DFT results

Crystal  Symmetry  Case  Functional  Remark  EA [eV]  lab value
cesium gold germanide (Cs3AuGe4)  #59  (001) surface plane, t_film = 12.2 Å  PBEsol  -  2.40  -
rutile TiO2  P42/mnm  (110) surface, 6.5 Å film  HSE06  -  4.56  TiO2 (rutile, P42/mnm): electron affinity = 3.9 eV (approximate)
indium gallium telluride (InGa2Te3)  #8  two-dimensional crystal, 2L  r2SCAN+rVV10  -  3.64  -
Ba2TlPCl2 (11-20)  #187  t_film = 4.4 Å  PBE0@PBE  -  1.89  -
potassium sodium vanadium oxide (KNa2VO4)  #121  (100) surface plane, t_film = 14.3 Å  HSE03  -  2.16  -
cadmium zinc selenide (CdZn2Se3)  #9  (010) surface plane, t_film = 6.1 Å  mBEEF  -  3.82  -
magnesium copper selenide (MgCu2Se2)  #166  (10-11) surface plane, t_film = 10.0 Å  r2SCAN  -  4.11  -
CeH2P2O6  -  two-dimensional crystal  r2SCAN  -  5.34  -
CdAlAsSe (11-20)  #160  t_film = 4.1 Å  PBEsol  -  3.56  -
Sc2Ge2Se5 (010)  #8  t_film = 8.2 Å  LDA  -  3.95  -
Tl2GeF6  P-3m1  (11-20) surface, 11.6 Å film  HSE12  -  2.39  -
ZrBrCl  -  neutral point defect V_{Cl} in a sheet, 36-atom simulation cell  HISS  -  3.62  -
In2ZrSe3  P21/m  sheet, 1 layer  sX-LDA  -  4.12  -
Sr5SSe4 (100)  #139  t_film = 6.5 Å  r2SCAN  -  2.32  -
Pb4SnSSe4 (010)  #12  t_film = 4.3 Å  revTPSS  -  3.13  -
W2MoS4Te2  #8  two-dimensional crystal, 2L  rev-vdW-DF2  doubtful  3.50  -
rubidium lithium lead oxide (Rb2Li2PbO4)  #12  (010) surface plane, t_film = 6.9 Å  EV93  -  2.62  -
lead aluminum titanium oxide (PbAl2TiO6)  #15  (001) surface plane, t_film = 5.5 Å  r2SCAN  -  2.88  -
Cs2GeI4 (100)  #139  t_film = 8.7 Å  PBEsol  -  3.72  -
americium chloride (AmCl3)  #176  (0001) surface plane, t_film = 4.1 Å  HSE06  doubtful  5.32  -
In5NP3As  R3m  (11-20) surface, 6.1 Å film  PBEsol  -  4.43  -
mercury zinc sulfide (HgZnS2)  -  film, in (110) orientation,, ≈8-Å-thick layer with the outermost S substituted by Se, indices in the ordered crystal's lattice basis  HSE06  -  3.89  -
LiLuS2  I41/amd  (101) surface, 9.5 Å film  WC  -  3.29  -
iridium bismuth oxide (IrBiO4)  -  film, in (001) orientation,, ≈7-Å-thick layer with the outermost Bi substituted by P, indices in the ordered crystal's lattice basis  PBEsol  -  6.95  -